crystal; system; theory; remark; initial-state In 1s core-level binding energy shift relative to the In average in the defect-free film [eV]; initial-state ΔBE(In 1s) vs. the same atom without the defect [eV]
amorphous InGaZnO4; "In atom (bonded to 5 O; to 6 O without the defect; 2.29 Å from the defect) at an O vacancy (charge 0; the missing O was bonded to 3 In and 1 Zn; nearest metals Zn at 1.6 Å, In at 1.6 Å, In at 2.3 Å, In at 2.5 Å and Ga at 3.6 Å)"; r2SCAN; "not checked against measurements; a learned potential made the glass; with the core hole its sign may differ"; 0.39; 0.42